First-principles data

Within r²SCAN, Ag5TeO6 (space group C2/m) is found to have an interband ε2 (0.5 eV) of 20, an interband ε2 (0.75 eV) of 13, an interband ε2 (1 eV) of 4.2, an interband ε2 (1.25 eV) of 2.7, an interband ε2 (1.5 eV) of 1.9 and an interband ε2 (2 eV) of 2.2.
Within r²SCAN, Mn<sub>2</sub>LaSi<sub>3</sub> (space group Cmcm, orthorhombic) is found to have a density of 5.70 g/cm³.
CuRhCa<sub>2</sub> (space group Amm2, orthorhombic) was studied in r²SCAN, where its formation energy equals -0.27 eV per atom.
NiZr<sub>3</sub> (space group Pnma, orthorhombic) was studied in r²SCAN, where its absorption of a small sphere in water (400 to 700 nm) equals 14 μm²/μm³ and its absorption of a small sphere in water (700 to 1350 nm) equals 4.3 μm²/μm³.
Within r²SCAN, the 119Sn Mössbauer spectrum of GaSnAsO6 (space group P-31c) is found to have an isomer shift against CaSnO3 or SnO2 (Sn) of 0.01 mm/s, a quadrupole splitting (Sn) of 0.15 mm/s, a field gradient Vzz (Sn) of -1.79 ×10²¹ V/m² and a field gradient's asymmetry (Sn) of 0.00.
Within r²SCAN, Ru<sub>3</sub>CrV<sub>4</sub> (space group Pmmm, orthorhombic) is found to have a mean interband ε2 from 800 to 2500 nm of 36.
PrCeH<sub>2</sub>Cl<sub>4</sub> (space group P-6m2, hexagonal) was studied in r2SCAN+rVV10, where its net moment without the 4f moments of Pr equals 0.00 μB per formula unit.
Within r2SCAN+rVV10, C<sub>7</sub>H<sub>7</sub>BBr<sub>2</sub>O<sub>4</sub> (space group P-1, triclinic) is found to have a hole mass (at 9° from a) of 1.5 m_e, a hole mass (at 10° from the normal to the ac plane) of 4.7 m_e and a hole mass (at 5° from the normal to the ab plane) of 37 m_e.
Ta6RhPt (space group Pm-3) was studied in r²SCAN, where its field gradient Vzz (Ta) equals 14.7 ×10²¹ V/m², its field gradient's asymmetry (Ta) equals 0.30, its quadrupole coupling size (Ta) equals 1130 MHz, its highest NQR line (Ta) equals 240 MHz, its field gradient Vzz (Rh) equals 0.00 ×10²¹ V/m² and its field gradient Vzz (Pt) equals 0.00 ×10²¹ V/m².
Within r2SCAN shifted to the HSE06 gap, Ga2Al4O8(O2) (space group Pnnm) is found to have a refractive index at long wavelengths of 1.63, an electronic permittivity of 2.67, a refractive index at 589 nm of 1.65, a birefringence at long wavelengths of 0.097, a birefringence at 589 nm of 0.107 and a Abbe number of 55.
Within r²SCAN, PuCuBaS<sub>3</sub> (space group Cmcm, orthorhombic) is found to have a mean Bader charge (Ba) of 1.49 e, a mean Bader charge (Cu) of 0.41 e, a mean Bader charge (Pu) of 1.78 e and a mean Bader charge (S) of -1.23 e.
Within r²SCAN, CoMg<sub>2</sub>LaSr (space group P4/mmm, tetragonal) is found to have a nearest neighbours (La–Co) of 2.49 Å, a nearest neighbours (Mg–Co) of 2.67 Å and a nearest neighbours (Sr–Mg) of 3.65 Å.